{"compound": "bare Ru(0001)", "system": "reaction [C2H3O2]* + Hf(NEtMe)4 → NEtMe* + [C2H3O2]Hf(NEtMe)3* (Hf(NEtMe)4 = tetrakis(ethylmethylamido)hafnium) at a full inhibitor layer of acetic acid (bound by AcOH → C2H3O2* + ½ H2; 7.6 per nm²), less one molecule per cell,, 1.57 nm² cell, gas at 10 Pa", "method": "transition-state theory on rev-vdW-DF2//r²SCAN+rVV10", "remark": "not checked against measurements; from a constrained structure, not a true saddle; the final products' energy is unknown; with estimated vibrations", "log₁₀ of the net reaction rate per surface site (s⁻¹) at 150 °C, side reactions ignored": -37.6, "log₁₀ of the net reaction rate per surface site (s⁻¹) at 250 °C, side reactions ignored": -31.8, "log₁₀ of the net reaction rate per surface site (s⁻¹) at 350 °C, side reactions ignored": -27.8}
{"compound": "SiH4 adsorbed on Si(110), with one H on each top Si atom", "system": "coverage 0.80 per nm², intact", "method": "r²SCAN+rVV10", "closest nonbonded contact between adsorbate Si and surface H [Å]": 3.00, "largest change in Si–H bond distance upon adsorption [Å]": 0.002}
{"compound": "a-SiO2 with an OH site density of 4.1 sites/nm²", "system": "reaction [CH3O3S]* + MoO2Cl2 → Cl* + [CH3O3S]MoO2Cl at a full inhibitor layer of methanesulfonic acid (bound by MeSO3H + OH* → CH3SO3* + H2O; 3.4 per nm²), less one molecule per cell,, 1.45 nm² cell, gas at 10 Pa", "method": "transition-state theory on ωB97M-V//r²SCAN+rVV10", "remark": "not checked against measurements; one patch of a glass that a learned potential made; the slab has a lower form; with estimated vibrations", "log₁₀ of the net reaction rate per surface site (s⁻¹) at 250 °C, side reactions ignored": -8.2, "log₁₀ of the net reaction rate per surface site (s⁻¹) at 400 °C, side reactions ignored": -6.6, "log₁₀ of the net reaction rate per surface site (s⁻¹) at 550 °C, side reactions ignored": -5.5}
{"compound": "monoclinic hafnium oxide", "space_group": "P21/c, monoclinic", "system": "H-N pair (H_i–N_i), net spin 0 μB at charge 0 and 1 μB at charge -1", "method": "HSE06 hybrid DFT", "remark": "one charge is never the lowest (negative U); the host also self-traps holes; such values missed their lab check", "luminescence band width at 0 K for capture of a hole by the defect with charge -1 [eV]": 0.61}
{"compound": "positively charged hydrogen interstitial bound to N at the 180° domain wall on the (10-10) plane of wurtzite GaN", "system": "the zigzag inversion boundary IDB*, charge +1, one defect per 99 Å² of wall, wall moving held flat", "method": "PBEsol on r²SCAN+rVV10 geometries", "remark": "not checked against measurements", "intrinsic domain-wall motion barrier (no defect) for the same wall area [eV]": 3.305}
{"compound": "ordered Hf0.5Zr0.5O2", "space_group": "Pc, monoclinic", "system": "N-vacancy pair (N_O–V_O), polar orthorhombic phase, Hf and Zr in alternate (001) planes, charge 0, spin 1/2, on the O site with 1 Hf and 2 Zr at a mean 2.11 Å and the O site with 2 Hf and 2 Zr at a mean 2.19 Å, about C1 symmetry, nucleus: Hf with 6 O at 2.06 to 2.27 Å and 1 N at 2.15 Å, 6.1 Å from the atom with the most spin", "method": "PBEsol on HSE06 geometries", "remark": "the isotropic part lacks core polarization", "isotropic component of the ¹⁷⁷Hf hyperfine tensor [MHz]": 27.5, "¹⁷⁷Hf anisotropic hyperfine parameter b (A∥ = a + 2b) [MHz]": 0.93}
{"compound": "pristine Cu(111)", "system": "reaction RuO4 → RuO4* (between the inhibitors) at a full inhibitor layer of trichloro(propyl)silane (bound by Si(nPr)Cl3 → SiC3H7Cl2* + Cl*; 2.0 per nm²), 1.48 nm² cell", "method": "rev-vdW-DF2//r²SCAN+rVV10", "remark": "not checked against measurements; the inhibitors move aside, over an unknown barrier; the top may be a constrained point on the way into the layer", "transition-state energy referenced to the reactants at infinite separation [eV]": -0.22, "surface reaction barrier starting from the adsorbed state [eV]": 0.30}
{"compound": "the reaction cyclo[CH(SiH)CHCHCHCH]* → cyclo[CH(Si)CHCHCHCH]* + H* on Si-terminated PtSi(011) (axes b < a < c)", "method": "RPBE//rev-vdW-DF2", "Ea from the adsorbed reactant [eV]": 0.47}
{"compound": "beta-silicon nitride", "space_group": "P63/m, hexagonal", "system": "Ti-vacancy pair (Ti_Si–V_N), charge 0, spin 1/2, on the N site with 3 Si at a mean 1.73 Å, about Cs symmetry, nucleus: N with 3 Si at 1.73 to 1.75 Å, 3.51 Å from the atom with the most spin, mean of 2 alike", "method": "PBEsol on HSE06 geometries", "¹⁴N isotropic hyperfine coupling constant [MHz]": 5.90, "¹⁴N anisotropic hyperfine constant b (A∥ = a + 2b) [MHz]": 1.14, "¹⁴N nuclear quadrupole coupling constant [MHz]": -2.21, "net unpaired spin inside the atomic Voronoi polyhedron [electrons]": 0.022}
{"compound": "a-InGaZnO4", "system": "O atom (bonded to 1 In, 1 Ga and 2 Zn; 2.88 Å from the defect) at an O vacancy holding one H (charge +1; as H on metal; the missing O was bonded to 1 In, 2 Ga and 1 Zn; nearest metals Ga at 1.9 Å, Zn at 2.1 Å, In at 2.3 Å, Ga at 2.5 Å and Ga at 2.9 Å)", "method": "HSE06 on r²SCAN geometries", "remark": "such values missed their lab check; a learned potential made the glass", "nuclear quadrupole coupling constant C_Q of ¹⁷O [MHz]": 2.85}
{"compound": "wurtzite GaN with 16.7% Be and 16.7% Zr on the cation sublattice", "system": "stress-free, one quasi-random Ga32Be8Zr8N48 cell, single domain", "method": "r²SCAN+rVV10", "remark": "not checked against measurements", "piezoelectric constant e33 [C/m²]": 1.98, "piezoelectric constant e31 [C/m²]": -0.55, "piezoelectric constant e15 [C/m²]": -0.21, "e31,f [C/m²]": -1.39}
{"compound": "gas-phase dissociative electron attachment e⁻ + CoCl2(NCMe) → CoCl(NCMe) + Cl⁻", "system": "NCMe: acetonitrile", "method": "PBE0-D3(BJ)//ωB97X-D3(BJ)", "remark": "not checked against measurements", "minimum energy thermochemically required for the reaction at 0 K [eV]": 0.01}